First-principles data

FeCo3Ag (space group Cmcm), on the lattice of FePd3Ag
functional: DFT-HSE06
calculated band gap: 0.00 eV

trigonal B₄NP₂As (space group P3m1, no. 156)
functional: DFT-HSE06
calculated band gap: 0.93 eV

triclinic C₁₆H₂₀S₂ (space group P1̄, no. 2), 2 GPa
functional: r2SCAN+D3(BJ)
calculated band gap: 2.53 eV

CN2OSe2 (space group P212121), at 2 GPa
functional: HSE06+D3(BJ)
calculated band gap: 1.54 eV

orthorhombic NbV₂W₉ (space group Immm, no. 71), applied [010]–[001] shear of +1.8%
functional: DFT-HSE06
calculated band gap: 0.00 eV

tetragonal TaNbCo (space group P4/nbm, no. 125)
functional: DFT-HSE06
calculated band gap: 0.00 eV

monoclinic FeMnPtPd₂Ni₃ (space group Pm, no. 6)
functional: DFT-HSE06
remark: doubtful: the cell isn't fully relaxed
calculated band gap: 0.00 eV

MgZrPd2 (space group I-4m2)
functional: DFT-PBEsol
calculated band gap: 0.00 eV

AgYPo2 (space group Imma)
functional: DFT-PBEsol
calculated band gap: 0.00 eV

orthorhombic Cu₂PbS₂Te (space group Imm2, no. 44), 1 GPa
functional: vdW-DF3-opt2
calculated band gap: 0.00 eV

rhombohedral Cd₆Au (space group R3̄, no. 148), fixed Cd₆Cu cell
functional: DFT-HSE06
calculated band gap: 0.00 eV

PtPdGe2Si2 (space group R-3m)
functional: SCAN
calculated band gap: 0.00 eV